According to r²SCAN, C solute at the Σ9(114)[1-10] STGB in fcc Ir (one solute atom per 1.25 nm²) (remark: not checked against measurements; the parted cell's thin grains changed as it relaxed) has a free surface segregation energy of an interstitial solute relative to bulk Ir, solute left in place on cleaving (< 0 when bound) of -2.60 eV.